First-principles data

When interstitial H in CeGaO3 in Pnma is calculated with r2SCAN+U (remark: may include the filling of a band), the E_bind (single H interstitial) is -2.87 eV.
We ran r2SCAN meta-GGA on a H interstitial (H_i) in orthorhombic Ir2SbSn in Pmmn and found that its E_bind (single H interstitial) is -0.49 eV, its relaxation volume of one H interstitial is -4.2 Å³ and its change in total magnetic moment of the cell on adding one H atom is 0.00 μB.
When a H interstitial (H_i) in orthorhombic BiNd2Pr3Pt2 in Fmm2 is calculated with r2SCAN meta-GGA (remark: 4f moments left out), the E_bind (single H interstitial) is 1.01 eV, the relaxation volume of one H interstitial is 3.9 Å³ and the change in total magnetic moment of the cell on adding one H atom is 0.00 μB.
When a H interstitial (H_i) in tetragonal Al3Co5 in I4/mmm is calculated with r2SCAN meta-GGA, the E_bind (single H interstitial) is -0.39 eV, the relaxation volume of one H interstitial is 4.3 Å³, the change in total magnetic moment of the cell on adding one H atom is 0.97 μB and the decrease in total magnetic moment on adding one H atom is -0.97 μB.